Calculated properties

Ir12Co2Ni in I4/m (ε_biax = +1.6% in the (001) plane) was studied in DFT-PBEsol, where its unit cell dimension a equals 6.060 angstrom, its lattice parameter c equals 11.14 angstrom, its theoretical density equals 20.16 g/cc, its mean nearest-neighbor separation equals 2.651 angstrom, its d_min(Ir–first shell) equals 2.649 angstrom and its longest center-to-vertex distance in the Ir coordination polyhedron equals 2.764 angstrom.

TaCu3 in P-6m2 was studied in DFT-HSE06, where its lowest Γ-point phonon frequency excluding acoustic modes (imaginary reported as negative) equals 64.43 cm⁻¹.